DFT results

Q: What does derived from r2SCAN and from the RPA on the volume (on r2SCAN's orbitals) give for rhombohedral ordered Mg$_{0.5}$Hg$_{0.5}$Te [#160]?
A: The relative shrinkage in the random-phase approximation (RPA) is 1.8 %.